Calculated properties

Calculations on an As atom occupying a Zr lattice site (AsZr) in baddeleyite (O₂Zr) (net spin 1 μB at charge 0 and 0 μB at charge -1) with HSE06 + one-dimensional multiphonon theory (remark: one charge is never the lowest (negative U); the host also self-traps holes; other routes probably dominate; such values missed their lab check badly, and real capture can be far faster) yield a hole capture cross-section σp at room temperature via direct multiphonon emission, defect charge q = -1 before capture of 6.9e-16 cm², a hole capture cross-section σp at 150 K via direct multiphonon emission, defect charge q = -1 before capture of 6.7e-16 cm², a hole capture cross-section σp at 450 K via direct multiphonon emission, defect charge q = -1 before capture of 1e-15 cm², a direct multiphonon rate coefficient for hole capture at room temperature into the defect with initial charge q = -1 of 4.4e-09 cm³/s and an apparent activation energy Eσ for hole capture at charge -1, from the cross-section near 300 K of 0.02 eV.

Calculations on SiHCl3 adsorbed on Si-terminated PtSi(011) (axes b < a < c) precovered with 3.8 CH3 per nm² (1.58 nm² cell) with r2SCAN+rVV10//rev-vdW-DF2 (remark: the same calculation in rev-vdW-DF2 missed its lab check on clean surfaces) yield a binding energy to the surface (negative if bound) of -0.51 eV and a ΔΔE_ads vs. clean surface (positive = weaker binding) of -0.09 eV.

With r2SCAN ΔSCF, we obtain for a Ga atom (neighbours O at 1.89, 1.93, 1.96 and 2.01 Å; H at 1.66 Å; nearest metal Ga at 2.68 Å; 1.66 Å from the defect) at interstitial H (charge -1; as H on metal; nearest metals Ga at 1.7 Å, Ga at 1.9 Å, Ga at 2.8 Å, Ga at 3.2 Å and Ga at 3.3 Å) in a-Ga₂O₃ (remark: not checked against measurements; a learned potential made the glass; usually not the lowest form at this charge; without the cell's charged background, about 0.2 eV higher per unit of positive charge) a gallium 2p core-level binding energy minus its mean value in the film without defects of -0.47 eV.

With rev-vdW-DF2, we obtain for Al(iPr-amd)(CH3)2 adsorbed on Al/Cu-terminated θ-CuAl2(101) (iPr-amd: N,N'-diisopropylacetamidinate) a shortest Al–Cu bond length between adsorbate and surface of 2.53 Å, a shortest bond from adsorbate Al to surface Al of 3.02 Å, a shortest C–Al bond length between adsorbate and surface of 2.51 Å, a shortest N–Al bond length between adsorbate and surface of 2.01 Å, a maximum Al–C bond distance in the adsorbate of 2.00 Å and a largest C-C bond length inside the adsorbate of 1.53 Å.

With HSE06-D3(BJ)//r2SCAN+rVV10, we obtain for the etch step (*Ge)GeF3 + H2O(g) → *GeH + GeF3(OH)(g) (H2O breaking the last Ge-Ge back bond; once the site has reacted with 2 F2) on germanium (100) surface in the 2×1 reconstruction with one fluorine atom at each end of every dimer (1.28 nm² cell) (remark: r2SCAN+rVV10 missed its lab check on barriers; a barrierless path may exist; a higher saddle may lie on the way; may include the relief of strain in an etched pit; other bonds change too; the saddle covers only a later part of the step; the saddle covers only part of the step) a reverse barrier from the adsorbed products of 0.81 eV.

With PW6B95-D3(BJ)//ωB97X-D3(BJ), we obtain for the reactant complex of the gas-phase ligand exchange HfH3Cl + BH3 → HfH4 + BH2Cl (singlet) (remark: not checked against measurements) a 298 K enthalpy referenced to the isolated reactants of -249.5 kJ mol⁻¹.

With HSE, we obtain for a NH-decorated O vacancy near the interface of orthorhombic HfO₂(100) on an amorphous SiO₂ layer (0.7 Å into the orthorhombic HfO2 from interface 1) (remark: one site in one model; the passivant doesn't stay bonded at the defect; its depth differs with its charge; this method missed its lab check) an isotropic hyperfine coupling constant A_iso of the 14N nucleus with the most spin density, charge state +3 of 34.1 MHz.

Calculations on F on O's site in amorphous In-Zn oxide (In:Zn = 1:1) (at an O site originally bonded to Zn at 1.97 Å, In at 2.17 Å, In at 2.17 Å, In at 2.22 Å, Fermi level at the conduction band minimum, against ½F2 and ½O2) with DD-PBE0 (remark: a learned potential made the glass; not checked against measurements; one site in one model) yield a formation energy in charge state +1 of -1.70 eV.

Calculations on Au on Ti's site in rutile TiO2 (space group P42/mnm) (charge +1, atom: O with 2 Ti at 1.98 to 2.00 Å and 1 Au at 1.99 Å, 2.0 Å from the defect) with HSE06 ΔSCF on r2SCAN geometries (remark: such values missed their lab check) yield an O 1s binding energy shift with respect to the pristine bulk of 0.41 eV.

Calculations on the second transition state in the aqueous cleavage of the Si-Si bond of SiF3-SiH(SiH3)2 (a cluster model of silicon) by HF (3 further explicit waters, etchant at 1 mol/L, associative path; at this point: Si-Si breaks) with ωB97M-V/SMD//B3LYP-D4 yield a Si-Si Wiberg bond order (bond to the leaving group) of 0.15, a central Si atomic charge (IAO) of 2.14 e and an IAO charge on the leaving Si of -0.41 e.

With r²SCAN, we obtain for an O atom (bonded to 2 In and 1 Ga; 2.82 Å from the defect) at an O vacancy holding one H (charge -1; as H on metal; the missing O was bonded to 2 In, 1 Ga and 1 Zn; nearest metals In at 1.7 Å, Zn at 2.2 Å, Ga at 2.3 Å, In at 3.1 Å and Ga at 3.4 Å) in amorphous In-Ga-Zn oxide (In:Ga:Zn = 2:3:1) (remark: such values missed their lab check; a learned potential made the glass; it may ionize in a larger cell; metals trap two of the electrons, and in HSE06 such forms are almost never as stable as charge +1; the sign means little, as η is near 1) a ¹⁷O quadrupolar coupling constant C_Q of 4.93 MHz and an EFG tensor asymmetry of 0.95.

Calculations on a single V adatom on Al(111) with GGA-PBEsol (remark: the same calculation in r2SCAN+rVV10 missed its lab check on barriers) yield an Ed (hopping, easiest direction) of 0.110 eV.

With PBEsol ΔSCF on r2SCAN+rVV10 geometries, we obtain for a surface Cu atom (bonded to 8 Cu, and to S of the adsorbate; 0.1 Å above the adsorbate-free surface's top heavy atom; one of 2 alike) beside intact adsorbed EtSH on clean Cu(100) (coverage 0.99 per nm²) (remark: its lab check passed, but had no case like this) a binding energy of the Cu 2p3/2 photoemission line (zero at the Fermi level, calibrated using one measured line) of 932.76 eV and a copper 2p3/2 core-electron binding energy shift (ΔCEBE) from the same level in the substrate of -0.05 eV.

With harmonic transition-state theory on optB88-vdW//rev-vdW-DF2, we obtain for the reaction SiCl₄* → SiCl₃* + Cl* on Si-terminated Mo₃Si(110) precovered with 4.4 Cl per nm² (1.35 nm² cell) (remark: the same calculation in rev-vdW-DF2 missed its lab check on clean surfaces' barriers; any barrier to entering the layer is left out; DFT didn't follow the whole path) a decadic logarithm of the reactive sticking coefficient at 300 °C in the absence of blocking by the layer of -1.0.

With ωB97M-V/C-PCM//B3LYP-D4, we obtain for OH⁻-mediated Al–As bond scission in the AlAs model cluster AlCl₂(H₂O)-AsH₂ in water (3 further explicit waters, etchant at 1 mol/L, hydrolysis) (remark: this method missed its lab check; the metal has fewer neighbors than in many solids, so may react far more easily than its film; the metal may hold too few waters; ωB97M-V's barriers on metals are below measured ones) a Gibbs free energy of activation ΔG‡ at 25 °C for the greatest climb from the reactants or any previously reached minimum of 29.1 kJ mol⁻¹ and a log10 of the Eyring rate constant per bond (s⁻¹) at 25 °C and 1 M etchant of 7.7.

Calculations on Ga diffusion via vacancies in W (space group Pm-3n) (on W's site, paired with a vacancy of W) with PBEsol on r2SCAN geometries (remark: not checked against measurements) yield an Em (3D) of 2.86 eV, a highest transition-state energy among the impurity hops, referenced to the ground-state impurity–vacancy complex of 1.99 eV and an Eb(solute–vacancy), with Eb > 0 for attraction of 0.27 eV.

With HISS, we obtain for a complex of a Mg atom occupying a Ga lattice site and a N monovacancy (MgGa–VN) in wurtzite GaN (net spin 1 μB at charge +1 and 0 μB at charge 0) (remark: one charge is never the lowest (negative U)) a configuration coordinate displacement ΔQ for the +1/0 transition of 3.67 amu^½ Å and a maximum atomic displacement between charge states +1 and 0 of 0.27 Å.

Calculations on the wet-etch step in which aqueous F⁻ breaks the Si-N bond of the SiCN cluster model SiF₃-N(CH₃)₂ (3 further explicit waters, etchant at 1 mol/L, associative path) with DLPNO-CCSD(T)/CBS//B3LYP-D4 plus ωB97M-V/SMD solvation (remark: this method missed its lab check; the change with temperature is unreliable; rough, as its top isn't a saddle; ωB97M-V's Si-N barriers are far below those from measured etch rates) yield a log10 of the Eyring rate constant per bond (s⁻¹) at 80 °C and 1 M etchant of 5.2.

Calculations on randomly distributed Ti_Al substitutional defects in AlNi (space group Pm-3m) (11.8 per 100 lattice sites, or 24% of the Al sites) with GGA-PBEsol yield a N(EF) of 0.50 states/(eV atom).

Calculations on InSb (F-43m) with Te on 3.12% of the Sb sites (4.5×10²⁰ cm⁻³) (periodic array of neutral dopants, at the undoped r2SCAN+rVV10 lattice, no spin-orbit coupling) with LAK on r2SCAN geometries (remark: not checked against measurements) yield an electron–dopant scattering potential (rms matrix element × cell volume) for states 0.83 Å⁻¹ apart and 0.74 eV from the band edge of 63 eV Å³.

Calculations on the reaction Al(CH3)3(g) → Al(CH3)2* + CH3* (dissociative adsorption; Al(CH3)2 goes to the In rest atom and CH3 to the In adatom) at an adatom and the nearest rest atom (bare In and bare In) on clean InN(0001)-2×2 with In adatoms (1.30 nm² cell) with HSE06-D3(BJ)//r2SCAN+rVV10 (remark: r2SCAN+rVV10 missed its lab check on barriers) yield an activation energy (largest minimum-to-saddle rise) of 0.22 eV, a transition-state energy relative to the separated reactants of -1.34 eV, a reverse activation energy from an intermediate of 0.13 eV and a ΔE‡_overall, largest rise from any state to a subsequent one of 0.22 eV.

With PBE0-D3(BJ)//ωB97X-D3(BJ), we obtain for the reaction of Ta(CH₃)Cl₂F₂ with HF to form TaCl₂F₃ and CH₄ in the gas phase (remark: the same calculation in ωB97M-V missed its lab check on activation energies) a ΔH‡ (298 K, singlet path, vs. separated reactants) of 7.8 kJ mol⁻¹.

Calculations on the reaction Rh(CH2CHCHCH2)(Cp)* + O* → Rh(cyclo[CCHCHCHCH])(CH2CHCHCH2)* + OH* on Rh(111) precovered with 10.2 O per nm² (1.57 nm² cell) with rev-vdW-DF2 (remark: this method missed its lab check on clean surfaces' barriers; the barrier may be too high, as the path starts above the reactants' lowest state; the clean surface's cell may differ in width; it binds differently on the clean surface) yield a change in apparent activation energy relative to the clean surface, both measured from the gas phase of 2.50 eV.

With r²SCAN, we obtain for a regular Si-O bond near the interface of HfO2 on Si(001) (0.4 Å into the Si from interface 1, the upper (001) face of Si against HfO2, total charge 0, reaction: among the atoms of Si-O + HF, a step that breaks Si-O, Hf-O, O-Hf, O-H, Hf-F, Hf-O, O-Hf, Hf-O and Hf-F and forms Si-F, O-H, O-Hf, O-Hf, Hf-O, Hf-O and O-Hf) (remark: one path at one site in one model; may include a change elsewhere in the stack; not checked against measurements) a ΔE = E_final − E_initial of 2.28 eV.